Calculated properties

- C12H13FO4 in P21: r2SCAN with spin–orbit coupling magnitude of the valence-band spin splitting 1 meV, spin splitting Δ_CB 0.00 meV
- KVOF3 in C2/m: r2SCAN+U shifted to the HSE06 gap n_∞ 1.57, high-frequency dielectric constant 2.48, real part of the complex refractive index at 589 nm 1.59, long-wavelength birefringence 0.244, birefringence at a wavelength of 589 nm 0.261, Abbe no. 48
- La2Cu2Ga3 in Cmcm: r2SCAN lightness in the CIE L*a*b* color space 77, CIELAB a* 0.00, CIELAB b* (+ yellow, − blue) 0.00, CIE 1976 a,b chroma 0.00
- Y3NiPt2 intermetallic in P2_1/m, #11: r2SCAN absorptive part of the interband relative permittivity at 0.5 eV 64, absorptive part of the interband relative permittivity at 0.75 eV 45, absorptive part of the interband relative permittivity at 1 eV 30, absorptive part of the interband relative permittivity at 1.25 eV 25, absorptive part of the interband relative permittivity at 1.5 eV 24, absorptive part of the interband relative permittivity at 2 eV 16
- Y5P4S in I4/m, #87: r2SCAN bulk modulus B_0 92 GPa
- MgHfNiPt in F-43m: r2SCAN absorptive part of the interband relative permittivity at 0.5 eV 176, absorptive part of the interband relative permittivity at 0.75 eV 81, absorptive part of the interband relative permittivity at 1 eV 27, absorptive part of the interband relative permittivity at 1.25 eV 12, absorptive part of the interband relative permittivity at 1.5 eV 8.1, absorptive part of the interband relative permittivity at 2 eV 8.5
- Ag4Au3Zn intermetallic in C2/m, #12: r2SCAN lightness in the CIE L*a*b* color space 93, CIELAB a* -4, CIELAB b* (+ yellow, − blue) 14, CIE 1976 a,b chroma 14
- Nb5Pd in Cmmm: r2SCAN (remark: metallic, and in good metals electrons carry most of the heat) B/G 3.01, longitudinal speed of sound 5.42 km/s, transverse speed of sound 2.60 km/s, average speed of sound 2.93 km/s, θ_Debye 336 K, lower limit of lattice thermal conductivity 0.88 W/m-K
- AgBi2SbS6 in R3: r2SCAN+rVV10 closest Ag–S contact distance 2.45 angstrom, closest Sb–S contact distance 2.50 angstrom, closest Bi–S contact distance 2.75 angstrom
- cesium barium uranium selenide (Cs2Ba2USe6) in C2/m, #12: r2SCAN+rVV10 mean Bader charge on cesium atoms 0.80 e, mean Bader charge on barium atoms 1.44 e, mean Bader charge on uranium atoms 2.02 e, mean Bader charge on selenium atoms -1.08 e
- ScMg2Cu intermetallic in Cmcm, #63: r2SCAN ħω_p 3.85 eV, square root of the mean-square Fermi velocity 4.08 ×10⁵ m/s, bulk resistivity × electron mean free path 14.5 ×10⁻¹⁶ Ω m², lowest free-carrier plasma energy 3.80 eV, largest principal plasma frequency 3.94 eV, resistivity × MFP along the best axis 13.7 ×10⁻¹⁶ Ω m²
- Hf3Zr3FeSn2 intermetallic in P-62m, #189: r2SCAN g(E_F) 0.82 per eV per atom